DFT results

| Compound | Space group | Case | Method | Remark | Result |
|---|---|---|---|---|---|
| adatom on Cu(111) | - | reaction CuBr(PMe3)* → CuBr(PMe3)(g) at the added Cu atom (originally bonded to 3 Cu), 1.37 nm² cell | rev-vdW-DF2//r2SCAN+rVV10 | not checked against measurements | energy required for desorption of the etch product 1.80 eV |
| α-quartz SiO2 | - | defect pair of the copper interstitial and a carbon-on-oxygen substitution, charge +1, spin 1, about C1 symmetry, nucleus: Si with 3 O at 1.60 to 1.68 Å and 1 C at 1.79 Å, 1.79 Å from the atom with the most spin | PBEsol on HSE06 geometries | the ground state is unsure | Voronoi atomic spin population ρ 0.033 electrons |
| elementary step CH2CHCHCHO* + O* → CH2CHCHCO* + OH* on Rh(211) | - | - | harmonic transition-state theory on rev-vdW-DF2 | this method missed its lab check on barriers | log10(kf/s⁻¹) at 200 °C, per site at unit coverages -1.9; log10(kf/s⁻¹) at 300 °C, per site at unit coverages 0.7; log10(kf/s⁻¹) at 400 °C, per site at unit coverages 2.5; log10 of the backward rate constant in site⁻¹ s⁻¹ at 300 °C and unit coverages 0.8 |
| amorphous Si3N4 with 4.3 F and 4.3 NH per nm² | - | reaction N-H* + Hf(NMe2)4 → N-Hf(NMe2)3* + HNMe2 (Hf(NMe2)4 = tetrakis(dimethylamido)hafnium), 1.16 nm² cell | ωB97M-V//r2SCAN+rVV10 | not checked against measurements; its edge-sharing tetrahedra may be unusually reactive; one patch of a glass that a learned potential made; the slab has a lower form | reaction energy with the products still adsorbed, referenced to the separated reactants -2.04 eV; energy of the separated products relative to the separated reactants -0.99 eV; gaseous product desorption energy 1.05 eV |
| amorphous InGaZnO4 with a low mass density of 5.24 g cm⁻³ | - | H atom (of a hydroxyl; nearest O at 0.966 and 2.88 Å; its O has Zn at 2.03 Å (which has 4 O), Zn at 2.08 Å (4 O), Zn at 2.10 Å (4 O)) at interstitial H (charge +1; as a hydroxyl; nearest metals Zn at 2.7 Å, Zn at 2.7 Å, Zn at 2.7 Å, Zn at 3.5 Å and In at 3.8 Å) | HSE06 on r2SCAN geometries | such values missed their lab check, which had only other elements; a learned potential made the glass | quadrupolar coupling C_Q(²H) 0.302 MHz; quadrupole asymmetry parameter η 0.01 |
| RuAl | Pm-3m | tin diffusing by the vacancy mechanism, on Al's site, paired with a vacancy of Al | optB86b-vdW on r2SCAN geometries | not checked against measurements; a structure wasn't relaxed in its final electronic state; the vacancy wasn't relaxed in its final electronic state | binding energy of the solute–vacancy pair (positive values mean binding) 0.33 eV |
| isolated neutral Co–Cs atom pair | - | lowest electronic state found, spin-unrestricted | scalar-relativistic Hartree-Fock | unlike r2SCAN's | 2M_S at R = 0.4 Å 2; 2M_S at R = 0.5 Å 2; 2M_S at R = 0.7 Å 2; 2M_S at R = 1.4 Å 2; 2M_S at R = 1.5 Å 2; 2M_S at R = 1.6 Å 2 |
| indium zinc oxide (amorphous, 1 In per 5 Zn) | - | In atom (bonded to 6 O; 3.44 Å from the defect) at interstitial H (charge -1; as a hydroxyl; nearest metals Zn at 2.3 Å, Zn at 2.3 Å, Zn at 2.6 Å, Zn at 2.7 Å and Zn at 2.9 Å) | r2SCAN | not checked against measurements; a learned potential made the glass; it may ionize in a larger cell; metals trap two of the electrons, and in HSE06 such forms are almost never as stable as charge +1; without the cell's charged background, about 0.2 eV higher per unit of positive charge; with the core hole its sign may differ | initial-state In 1s core-level binding energy shift relative to the In average in the defect-free film 0.15 eV; defect-induced initial-state shift in the In 1s binding energy of the same atom 0.09 eV |
| P42/nmc-phase Hf0.5Zr0.5O2 whose cation sites are 6.25% Ga and whose O sites are 1.56% vacant, the vacancies compensating the dopant | - | clamped to the polar phase's (111) plane at -2% biaxial strain, in its own lowest orientation, one quasi-random Hf15Zr15Ga2O63 cell | r2SCAN | not checked against measurements; the tetragonal cell is distorted, and is tetragonal only on average | theoretical band gap Eg (counting any defect levels) 4.47 eV |
| hydroxylated monoclinic HfO2 (001) surface with 7.6 bridging OH/nm², after uptake of 0.9 HF/nm² | - | reaction HF(g) → HF(surface, split or whole), 1.05 nm² cell | r2SCAN+rVV10 | not checked against measurements | mean differential reaction energy over the range from zero to this coverage -1.67 eV |
| gas-phase ion-pair formation e⁻ + SnMe2(OMe) → SnMe2⁺ + OCH3⁻ + e⁻ | - | - | ωB97M-V//ωB97X-D3(BJ) | not checked against measurements | 0 K thermochemical limit for the reaction 8.39 eV |
| silicon vacancy at the silicon/zirconium-terminated (001) face of ZrSi2 in the C49 structure | - | ideal cut | PBEsol | the same calculation in r2SCAN missed its lab check on pure metals' adatoms; a lower path may exist; this ideal face wouldn't be stable in equilibrium | migration energy Em for motion across [100] 2.68 eV; total activation energy of diffusion (E_form + E_mig), direction perpendicular to [100], stoichiometric crystal at 300 °C 3.65 eV |
| Mo(110) (clean surface) | - | 2,2,6,6-tetramethyl-3,5-heptanedione (enol) adsorbed, 1.54 nm² cell | RPBE//r2SCAN+rVV10 | not checked against measurements | E_ads of the molecule (negative = bound) 0.09 eV |
| gas-phase dissociative ionization e⁻ + PGMEA → CH3OCH2CHCH3⁺ (rearranged) + OAc + 2 e⁻ | - | parent molecule: 1-methoxy-2-propyl acetate | r2SCAN-D4//ωB97X-D3(BJ) | - | 0 K thermochemical limit for the reaction 9.35 eV |
| gas-phase ion-pair formation e⁻ + Zn(NHMe)2 → Zn(NHMe)⁻ + NHMe⁺ (rearranged) + e⁻ | - | - | CCSD(T)//ωB97X-D3(BJ) | not checked against measurements | 0 K thermochemical limit for the reaction 8.12 eV |
| hydroxylated monoclinic ZrO2(-111), with 4.5 bridging OH per nm² | - | reaction [C4H10O3P]H* + HfCl4 → [C4H10O3P]HfCl3* + HCl at a full inhibitor layer of butylphosphonic acid (bound by BuPO3H2 + OH* → PC4H10O3* + H2O; 4.5 per nm²), 1.33 nm² cell | rev-vdW-DF2//r2SCAN+rVV10 | not checked against measurements; a chelated product may be lower; the reference layer relaxed to a lower form | energy of the separated products relative to the separated reactants 0.57 eV |
| ScGe2 | Cmcm | - | LAK | not checked against measurements | SF, summed over both spins 23.7 Å⁻²; mean Fermi velocity vF 8.40 ×10⁵ m/s; Fermi-level DOS per atom 0.355 states/(eV atom) |
| beta-WP2 | - | r2SCAN structure, axes a < c < b | HSE06 + Boltzmann transport with a constant mean free path | the same calculation in r2SCAN missed its lab check; so anisotropic that a polycrystal's value can lie far from the mean | effective carrier density derived from the magnitude of the averaged Hall coefficient at 295 K 0.649 ×10²² cm⁻³; Hall mobility μH at 295 K per nanometer of mean free path 1.89 cm²/Vs |
| L12 Al3Sc | Pm-3m | - | RPBE + Boltzmann transport with electron-phonon scattering | the same calculation in r2SCAN missed its lab check on Hall coefficients for a constant mean free path | initial slope dρ_H/dB of the ordinary Hall resistivity at 295 K (negative if electron-like) -2.23 ×10⁻¹⁰ m³/C; phonon-limited Hall mobility μH at 295 K 31 cm²/Vs |
| isolated Pt adatom on the clean, Ti-terminated TiN(111) surface | - | - | transition-state theory on RPBE with rev-vdW-DF2's prefactor | the same calculation in r2SCAN+rVV10 missed its lab check on barriers; the program warned about an electronic state; the slab's magnetism may be an artefact | per-path rate constant for hopping in the lowest-barrier direction at 25 °C 1.6e+08 s⁻¹; per-path rate constant for hopping in the lowest-barrier direction at 100 °C 9.8e+08 s⁻¹; per-path rate constant for hopping in the lowest-barrier direction at 250 °C 7.9e+09 s⁻¹; per-path rate constant for hopping in the lowest-barrier direction at 400 °C 2.5e+10 s⁻¹ |
| Y-substituted polar orthorhombic Hf0.5Zr0.5O2 with Y on 6.25% of cation sites and 1.56% of the O sites vacant to compensate it | - | clamped to the polar phase's (001) plane at -2% biaxial strain, in its own lowest orientation, one quasi-random Hf15Zr15Y2O63 cell | r2SCAN | not checked against measurements | energy relative to the polar orthorhombic Pca2_1 film -23.4 meV per formula unit |
| hydroxyl-terminated α-Al2O3(0001) at a bridging OH coverage of 15.3 nm⁻² | - | C atom (in a molecule with no bond to the surface; bonded to 3 H and C; one of 2 alike) of intact adsorbed iPrOH, coverage 0.73 per nm² | HSE06 ΔSCF on r2SCAN+rVV10 geometries | not checked against measurements | core-level C 1s binding-energy shift (relative to C bonded to 3 H and C in gaseous iPrOH) -0.95 eV |
| Ru self-diffusion along the (11-23)[1-100] symmetric tilt grain boundary in hcp Ru | - | - | RPBE | the same calculation in r2SCAN missed its lab check | activation energy for diffusion along [1-100] (including any defect formation energy) 2.26 eV; activation energy for diffusion along [11-2-2] (including any defect formation energy) 2.26 eV; change in diffusion activation energy from bulk to boundary (direction of lowest activation energy) -2.65 eV |
| a-InGaZnO (In:Ga:Zn = 1:1:2) | - | O atom (bonded to 1 In, 1 Ga and 2 Zn at 1.87 to 2.17 Å), defect-free, quenched sample 2 | r2SCAN with semicore states | such values missed their lab check; a learned potential made the glass; the sign means little, as η is near 1 | ¹⁷O C_Q 2.02 MHz |
| Si(100) (2×1) reconstructed surface with every dimer atom capped by one H | - | reaction Ru(C6H6)(chd) → RuC12H14(H)* (in which its Ru-C bond parts, with what it took from the surface in brackets; Ru(C6H6)(chd) = (benzene)(1,3-cyclohexadiene)ruthenium), 1.18 nm² cell | r2SCAN+rVV10 | this method missed its lab check on barriers; a lower path may exist | ΔE‡ (from the adsorbed state) 1.36 eV; saddle-point energy relative to the isolated reactants 0.79 eV |
| the gas-phase reaction Rh(thd)(cod) → Rh(thd) + cod | - | cod: 1,5-cyclooctadiene, thd: 2,2,6,6-tetramethyl-3,5-heptanedionato | a collision-limit estimate on PBE0-D3(BJ) | not checked against measurements; the functionals disagree widely; a ground state's spin is unsure | log10 of an upper bound on the high-pressure rate constant in s⁻¹ at 200 °C -20.1; log10 of an upper bound on the high-pressure rate constant in s⁻¹ at 300 °C -12.9; log10 of an upper bound on the high-pressure rate constant in s⁻¹ at 400 °C -7.9 |
| interstitial hydrogen in amorphous indium zinc oxide (In:Zn = 1:3) | - | charge +1, as a hydroxyl whose O is bonded to Zn at 2.04 Å, Zn at 2.05 Å, In at 2.21 Å, with the next O 1.66 Å from H | r2SCAN | a learned potential made the glass; this method's wavenumbers just missed their lab check | harmonic O–H stretch wavenumber 2962 cm⁻¹; oxygen–hydrogen bond length 1.005 Å; QB(H) 0.63 e |
| CoSi2 | Fm-3m | self-supporting film (orientation (111), thickness 3.07 nm), 30 atomic layers, both faces Si-terminated and cut 0.77 Å above the next Co layer, with 8.2 O atoms/nm² adsorbed in an ordered layer on the top face, 300 K, current along [10-1], by projection on atomic spheres | r2SCAN | - | proportion of the total ballistic conductance G_bal in atomic plane 18 from the top (a plane of silicon) 0.9 %; proportion of the total ballistic conductance G_bal in atomic plane 19 from the top (a plane of silicon) 0.9 %; proportion of the total ballistic conductance G_bal in atomic plane 20 from the top (a plane of cobalt) 7.0 %; proportion of the total ballistic conductance G_bal in atomic plane 21 from the top (a plane of silicon) 1.0 %; proportion of the total ballistic conductance G_bal in atomic plane 22 from the top (a plane of silicon) 0.9 %; proportion of the total ballistic conductance G_bal in atomic plane 23 from the top (a plane of cobalt) 7.5 % |
| the gas-phase dissociation BeS → Be + S | - | - | B2GP-PLYP-D3(BJ)//ωB97X-D3(BJ) | not checked against measurements | bond cleavage energy at 0 K 3.26 eV |
| intermediate in the aqueous oxidation of the Ge-Ge bond of GeH2(OH)-GeH3 (a cluster model of germanium) by H2O2 | - | 3 further explicit waters, etchant at 1 mol/L, multistep oxidation; at this point: adduct | ωB97M-V/SMD//B3LYP-D4 | - | Ge–Ge(leaving group) Wiberg bond index 0.95; intrinsic atomic orbital (IAO) charge on the Ge center 0.68 e; IAO partial charge of the leaving germanium atom 0.22 e |